Within r2SCAN, the dilute limit of S doping in L10 platinum manganese (remark: it replaces Pt; with a chemical potential of -1.32 eV for the replaced atom) is found to have an enthalpy of solution from the pure element of 1.64 eV.

quadruple perovskite YCu3Mn4O12 was studied in r2SCAN+U, where its E_f equals -1.9 eV per atom.